When a Si atom (bonded to 1 H at 1.74 Å and 3 C at 1.81 to 1.86 Å; bonded to the added H; 1.4 Å into the 4H-SiC from the interface) at interstitial H (charge +1; 2.9 Å into the 4H-SiC from the interface) in a stack of 4H-SiC(1-100) with an overlayer of SiO2 is calculated with HSE06 (remark: one small model of the interface), the q_Si (IAO, ground state) is 1.16 e.